| Compound | Case | Functional | Remark | Passivation energy relative to N₂ and H₂ molecular reservoirs (negative = exothermic), EF at midgap of amorphous InGaZnO₄ [eV] | Passivation energy by reaction with NH₃ and release of H₂, negative if exothermic, Fermi level at midgap of amorphous InGaZnO₄ [eV] |
|---|---|---|---|---|---|
| V_O + NH near the interface of a-SiO₂ on a-InGaZnO₄ (model no. 2) | within non-crystalline SiO₂, 1.7 Å from interface no. 1 | HSE06 hybrid DFT | one site in one model; includes a wider rearrangement of the stack; not checked against measurements | -1.56 | -0.45 |